| Compound | Case | Theory | Remark | Result |
|---|---|---|---|---|
| Sn-N scission by HF$_{2}$⁻ at an oxidized Sn nitride surface (aqueous, cluster model Sn(OH)$_{3}$-NHSn(OH)$_{3}$) | 3 further explicit waters, etchant at 1 mol/L, a path on which the metal first binds the new group | ωB97M-V/SMD//B3LYP-D4 | this method missed its lab check; includes the metal's uptake of water; the metal may hold too few waters; forms with a further bridge, which can be much lower, were left out | ΔG(TS2, Sn–F formation + H transfer) vs. separated reactants at 25 °C -101.2 kJ/mol; Gibbs free energy change at 25 °C from the separated reactants to the second intermediate, with the bond intact and a new non-water ligand on the metal center -158.2 kJ/mol |
| the aqueous cleavage of the Si-P bond of SiH2(OH)-PH2 (a cluster model of phosphorus-doped silicon) by acid hydrolysis with H3O⁺ | 3 further explicit waters, etchant at 1 mol/L, direct path with no adduct | ωB97M-V/SMD//B3LYP-D4 | this method missed its lab check; no saddle was found, so a constrained structure stands in for it; probably too high, as the hydronium must stay beside the bond | Gibbs energy of the second transition state relative to the separated reactants (Si-O forms, Si-P breaks and H transfer, 25 °C) 63.8 kJ/mol |
| H$_{3}$O⁺-mediated Si–N hydrolysis in the SiN_x cluster model Si(NH$_{2}$)$_{2}$(OH)-NH$_{2}$ in aqueous acid | 3 further explicit waters, etchant at 1 mol/L, associative path | r²SCAN-D4/SMD//B3LYP-D4 | this method missed its lab check; in ωB97M-V/SMD it lies below a neighboring minimum, so is no barrier from that side | Gibbs free energy of the second transition state (H transfer) relative to the separated reactants at 25 °C -22.8 kJ/mol; relative free energy of TS3 (2 H transfers, 25 °C, isolated reactants = 0) -23.9 kJ/mol |
| Si–H bond breaking in the native-oxide-on-silicon model Si(OSiH$_{3}$)(SiH$_{3}$)$_{2}$–H by the OH⁻ anion and N(CH$_{3}$)$_{4}$⁺ cation in aqueous solution | 3 further explicit waters, etchant at 1 mol/L, its parts already together, associative path | ωB97M-V/C-PCM//B3LYP-D4 | this method missed its lab check; no saddle was found, so a constrained structure stands in for it | Gibbs free energy of TS2 (Si–H bond cleavage) relative to the separated reactants at 25 °C 23.3 kJ/mol |
| HF-induced Si-Br cleavage in Si(SiH$_{3}$)$_{3}$-Br (halogen-etched Si cluster model, aqueous) | 1 further explicit water, etchant at 1 mol/L, associative path | PBE0-D3(BJ)/SMD//B3LYP-D4 | this method missed its lab check; no saddle was found, so a constrained structure stands in for it; in ωB97M-V/SMD it lies below a neighboring minimum, so is no barrier from that side | Gibbs free energy of TS2 (Si–Br bond cleavage) relative to the separated reactants at 25 °C 37.5 kJ/mol |
| the aqueous cleavage of the Si-O bond of SiF3-OSiH3 (a cluster model of SiO2) by HF | no further explicit waters, etchant at 1 mol/L, associative path | ωB97M-V/SMD//B3LYP-D4 | this method missed its lab check; no saddle was found, so a constrained structure stands in for it; in ωB97M-V/SMD it lies below a neighboring minimum, so is no barrier from that side | Gibbs free energy of TS2 (Si–O bond cleavage) relative to the separated reactants at 25 °C 17.8 kJ/mol |
| the aqueous oxidation of the Si-C bond of Si(OSiH3)2(OH)-CH3 (a cluster model of a low-k organosilicate) by H2O2 | 3 further explicit waters, etchant at 1 mol/L, multistep oxidation | ωB97M-V/SMD//B3LYP-D4 | this method missed its lab check; probably too high, as this functional overestimates saddles with a long O-O bond | ΔG‡_TS2 vs. infinitely separated reactants, C-O formation, Si-C and O-O scission, H transfer, 25 °C 174.2 kJ/mol |
| aqueous cleavage of the Si-O bond of Si(OH)2-O in the ring Si(OH)2O(SiH2O)3 (a cluster model of SiO2) by two HF | 3 further explicit waters, etchant at 1 mol/L, its parts already together, associative path | ωB97M-V/C-PCM//B3LYP-D4 | this method missed its lab check; in ωB97M-V/SMD it lies below a neighboring minimum, so is no barrier from that side | Gibbs free energy of the second transition state (H transfer) relative to the separated reactants at 25 °C 32.5 kJ/mol |